DFT results

- gas-phase dissociation GaMe2(OH) → GaMe2 + OH: PBE0-D3(BJ)//ωB97X-D3(BJ) (remark: not checked against measurements) bond dissociation energy at 0 K 4.51 eV
- bare Cu(111), reaction Hf(OtBu)4 → Hf(OtBu)3* + OtBu* (Hf(OtBu)4 = tetrakis(tert-butoxo)hafnium), 1.48 nm² cell: RPBE//r2SCAN+rVV10 (remark: not checked against measurements) reaction energy (from the separated reactants to the adsorbed products, with the surface annealed) 1.76 eV
- bimolecular gas-phase exchange SiCl₄ + SiH₂I₂ → SiCl₃I + SiH₂ClI: ωB97X-D3(BJ) reaction entropy at 298 K and 1 bar 18.8 J/(mol K), zero-point contribution to the reaction enthalpy 0.1 kJ/mol
- gas-phase DI channel e⁻ + CFBr₂I → 2e⁻ + CBr₂I⁺ + F: ωB97M-V//ωB97X-D3(BJ) thermochemical threshold energy at 0 K 12.11 eV
- CH₃CH(CH₂)CH₃ on Al/Sc-terminated Al₃Sc(111): rev-vdW-DF2 shortest bond from adsorbate C to surface Al 2.19 Å, shortest bond from adsorbate C to surface Sc 2.56 Å, shortest bond from adsorbate H to surface Sc 2.05 Å, longest C-C bond length within the adsorbate 1.54 Å, C-H bond length within the adsorbate 1.14 Å
- bare α-Al2O3(0001), ordered monolayer of the phosphonic acid C12H27O3P (R-PO(OH)2 → RPO3H* + H*, R = dodecyl, H* on a surface anion), 5.11 molecules per nm², 1 per cell: rev-vdW-DF2 (remark: this kind of calculation missed its lab check; such changes were mostly too negative; protons moved, so the layer isn't quite the equation's product; includes a rearrangement of the surface) change in work function on coating (the step in the vacuum level, with no band bending) -0.20 eV
- clean TiN(100), bis(ethylbenzene)molybdenum adsorbed on a full inhibitor layer of pyridine (bound by pyridine → C5H4N* + ½ H2; 4.5 per nm²), less one molecule per cell,, 1.78 nm² cell: r2SCAN+rVV10 (remark: not checked against measurements; a structure isn't fully relaxed) molecular adsorption energy (negative if bound) -0.67 eV
- single gas-phase pair of neutral Rb and Y atoms, lowest electronic state found, classical scattering by the repulsive part of the potential, by centre-of-mass energy: scalar-relativistic PBE0 (remark: not checked against measurements) momentum-transfer cross section (at 100 eV) 5.21 Å², momentum-transfer cross section (at 300 eV) 3.11 Å², momentum-transfer cross section (at 1000 eV) 1.59 Å², momentum-transfer cross section (at 3000 eV) 0.830 Å²
- substitutional F at the O site in a-InGaZnO with In:Ga:Zn = 5:1:3, at an O site originally bonded to Ga at 1.79 Å, Zn at 1.88 Å, In at 2.10 Å, Fermi level at the conduction band minimum, against ½F2 and ½O2: HISS (remark: a learned potential made the glass; not checked against measurements; one site in one model; includes a lasting rearrangement of the glass) formation energy (charge -1) 0.91 eV
- reaction IrCl(CO)3(g) → Ir(s) + 1/2 Cl2(g) + 3 CO(g): ωB97M(2) with measured sublimation enthalpies (remark: the same calculation in ωB97M-V missed its lab check) reaction enthalpy at 298 K 2.80 eV
- CdCl2-type NiCl₂: optB88-vdW//rev-vdW-DF2 (remark: not checked against measurements; open d shells are described poorly without a U) harmonic enthalpy of formation at 298 K (from solid Ni and Cl2 gas at 1 bar) -0.849 eV/atom
- quartz (SiO₂) in P3₂21, V_Si-P_Si associate, charge 0, spin 1/2, about C1 symmetry, nucleus: O with 2 Si at 1.67 Å, part of the defect, 2.86 Å from the atom with the most spin: DD-PBE0 on HSE06 geometries isotropic ¹⁷O hyperfine coupling a 0.68 MHz, axial ¹⁷O hyperfine coupling b (A∥ = a + 2b) -0.34 MHz, quadrupole coupling eQVzz/h of ¹⁷O -8.03 MHz, net spin on the atom (in its Voronoi cell) -0.001 electrons